First-principles data

DFT (r2SCAN) gives the (31-2) surface plane of Ti₄ScN₅ (space group #12) a surface energy γ of 1.48 J m-2.
DFT (r2SCAN) predicts that ScSiS3 (space group P-31m) has a V/N of 22.5 Å³/atom.
r²SCAN+rVV10 gives BiIn₂P (space group #122) (remark: with spin-orbit coupling) an energy relative to the most stable decomposition products of 45 meV/atom.
r²SCAN+U+rVV10, without spin-orbit coupling, over all directions predicts that NiNaIO₆ (space group #149) has an electron effective mass m* of 4.26 m0.
DFT (r2SCAN) gives Sc₂La₂Si₂O (space group #139) a magnetization M of 0.24 μ_B/atom.
DD-r²SCANH with spin-orbit coupling predicts that chalcopyrite BeGeAs₂ has a calculated E_g of 1.21 eV.
DFT (r2SCAN) gives the (101) surface plane of Zr₂HfN₄ (space group #62) a surface energy γ of 1.70 J m-2.
r²SCAN+rVV10 gives Zr₅Te₈ (space group #166) a magnetization M of 0.00 μ_B/atom.
vdW-DF-cx predicts that zirconium diselenide (space group #164) has a ΔH_f of -1.36 eV/atom.
the study of adsorption in BEEF-vdW (on RPBE's structures) predicts that the (211) surface plane of NiNb₄Si (space group #124) has a Bayesian error estimate σ for the adsorption energy of hydrogen (BEEF-vdW) of 0.06 eV.
BEEF-vdW, on RPBE's structures gives the (0001) surface plane of ScBC (space group #194) a ΔE_ads of H* (DFT, BEEF-vdW) of -1.17 eV, a CO adsorption energy (BEEF-vdW) of -2.54 eV and a ΔΔE_ads(H − CO) from DFT with BEEF-vdW of 1.38 eV.
hybrid DFT (HSE06) predicts that VNbO₄ (space group #60) has a magnetization M of 0.17 μ_B/atom.
a search for surface states (r²SCAN) predicts that Al₄CdAs₄S (space group #160) has a calculated energy depth to which empty surface states extend into the bandgap of 0.47 eV, a calculated in-gap extent of occupied surface states above the bulk VBM of 0.00 eV and a calculated energy range of the band gap covered by surface states of 0.47 eV.
DFT (r2SCAN) gives UFe2SiC (space group Cmcm) a V/N of 13.6 Å³/atom.
DFT (r2SCAN) predicts that Bi₂Pb₄Se₇ (space group #166) has a ρ_calc of 7.72 g/cm^3, an energy relative to the most stable decomposition products of 5 meV/atom and an energy of cohesion of 3.16 eV/atom.
G₀W₀@r²SCAN gives Be₂BaSi₂O₇ (space group #31) (start: r²SCAN) a smallest vertical quasi-particle gap at the G₀W₀ level with an r²SCAN reference of 9.46 eV and a lowest direct bandgap relative to the fundamental bandgap (one-shot GW from r2SCAN) of 0.36 eV.
r²SCAN+rVV10 gives sodium indium tungstate (space group #13) a ρ_calc of 7.21 g/cm^3, an energy relative to the most stable decomposition products of -41 meV/atom and an energy of cohesion of 5.91 eV/atom. As measured, it has a density of 7.13 g/cm³.
DFT (r2SCAN) predicts that a neutral vacancy on the W sublattice in Ru₂W (space group #141) has a vacancy-induced change in total magnetic moment of 0.00 Bohr magnetons.
DFT (r2SCAN) predicts that a neutral vacancy on the O sublattice in cubic perovskite PaKO₃ has a vacancy-induced change in total magnetic moment of 0.00 Bohr magnetons.
G₀W₀@r²SCAN (with r²SCAN's spin-orbit coupling added) predicts that Ra₃Te₂O₉ (space group #194) has a calculated direct bandgap E_g,dir (G0W0 with SOC) of 5.11 eV and a calculated difference between the direct and fundamental band gaps (G0W0+SOC) of 0.00 eV.
evGW0 from r²SCAN predicts that Al₂MgSe₂S₂ (space group #166) has a smallest direct gap from eigenvalue self-consistent GW0 of 4.29 eV.
DFT (r2SCAN) predicts that a neutral vacancy on the Ba sublattice in MgCu2-type Pd₂Ba has a vacancy-induced change in total magnetic moment of 0.00 Bohr magnetons.
DFT (r2SCAN) predicts that Zn₃Y₂Si (space group #26) has a magnetization M of 0.00 μ_B/atom.
r²SCAN+rVV10 predicts that HgPdEr₄ (space group #216) has a modulus of elasticity in shear of 32 GPa and a Young's modulus E of 83 GPa.
DFT (r2SCAN) predicts that the (10-10) surface plane of Tl₃Dy₅ (space group #193) has a surface energy γ of 1.09 J m-2.
r²SCANh gives Mo₃InSe₃ (space group #176) a ΔH_f of -0.54 eV/atom.
DFT (r2SCAN) predicts that Nb₃Pb₅O₁₂F (space group #176) has a ρ_calc of 6.96 g/cm^3, an energy relative to the most stable decomposition products of 98 meV/atom and an energy of cohesion of 5.40 eV/atom.
hybrid DFT (HSE06) predicts that NaBaSn (space group Imm2) has a calculated E_g of 0.16 eV.
DFT (LDA) predicts that AlTi₃N (space group #63) has a modulus of elasticity in shear of 110 GPa and a Young's modulus E of 270 GPa.
r²SCAN+U gives a neutral vacancy on the Mo sublattice in Mo₂Y₅O₁₂ (space group #5) (Mo-rich) a defect formation enthalpy ΔH_f of 3.22 eV.
DFT (r2SCAN) gives the (110) surface of PmAg2Cd (space group Fm-3m) a surface energy γ of 0.94 J m-2.
DFT (r2SCAN) gives the (001) surface plane of Pd₅Co₃ (space group #123) a r²SCAN ΔE_ads(H) of -0.28 eV, a r²SCAN ΔE_ads(S) of -1.608 eV and a r2SCAN adsorption energy of H relative to that of S of 1.33 eV.